Simulation summary

Within r2SCAN+rVV10, polar orthorhombic Hf0.5Zr0.5O2 (space group 29) with cation-site Mg at 3.12% and compensating O vacancies on 1.56% of the O sublattice ((111) growth plane, -2% biaxial strain, disorder represented by a single quasi-random Zr16Hf15MgO63 supercell) is found to have an effective coordination number of magnesium of 5.5, a mean bond length at Mg sites of 2.081 Å, an effective coordination number of hafnium of 6.7, a mean bond length at Hf sites of 2.115 Å, an effective coordination number of zirconium of 6.7 and a mean bond length at Zr sites of 2.130 Å.
antipolar orthorhombic (Pbca) ZrO2 with Mg on 3.12% of the cation sites and compensating vacancies on 1.56% of the O sites (clamped to the polar phase's (001) plane at +3% biaxial strain, in its own lowest orientation, one quasi-random Zr31MgO63 cell) was studied in r2SCAN+rVV10, where its effective coordination number of magnesium equals 5.6, its mean bond length at Mg sites equals 2.161 Å, its effective coordination number of zirconium equals 6.7, its mean bond length at Zr sites equals 2.164 Å, its effective coordination number of oxygen equals 3.4 and its mean bond length at O sites equals 2.161 Å.
polar orthorhombic HfO2 (space group 29) with cation-site Mg at 3.12% and compensating O vacancies on 1.56% of the O sublattice ((001) growth plane, +1% biaxial strain, disorder represented by a single quasi-random Hf31MgO63 supercell) was studied in r2SCAN+rVV10, where its effective coordination number of magnesium equals 5.4, its mean bond length at Mg sites equals 2.104 Å, its effective coordination number of hafnium equals 6.7, its mean bond length at Hf sites equals 2.135 Å, its effective coordination number of oxygen equals 3.4 and its mean bond length at O sites equals 2.134 Å.